GaSnSe3 (P-31m), +0.75% biaxial strain in the (0001) plane by r²SCAN+D3(BJ) -> E(ε) − E(0) 1.291 meV/atom, mean in-plane stress σ∥ (positive = tensile) 1.028 GPa
cesium potassium zinc phosphide (Cs2K2ZnP2) (R-3m), under biaxial strain of +0.75% in the (11-20) plane by DFT (r2SCAN) (remark: without LO-TO splitting) -> top zone-centre optical mode 409 cm-1
intermetallic CaRhSn (P4/nmm) by MACE-MPA-0 (machine-learned potential) (remark: without LO-TO splitting) -> top zone-centre optical mode 174 cm-1
ZnMgGeO4 (Imma) by rigid-ion Morse (force field) -> average volume per atom 10 Å³/atom
intermetallic BaSr2Cu (P4mm) by DFT (r2SCAN) -> average volume per atom 42 Å³/atom
ilmenite-type TiZnO3 (R-3), +0.75% axial strain in the [0001] direction by DFT (r2SCAN) -> average volume per atom 10 Å³/atom
indium selenide (In3Se) (R-3m) by PET-OMAD-S (machine-learned potential) -> formation energy per atom -0.2 eV/atom
RbLi5O6 (Imm2) by DFT (r2SCAN) (remark: doubtful: the cell and its end members may not have kept one structure) -> enthalpy of mixing ΔH_mix from the Immm end members RbO and LiO 109.5 meV/atom